{"compound": "Ti5Co11", "space_group": "P4mm", "method": "DFT-PBEsol", "formation energy [eV atom⁻¹]": -0.25}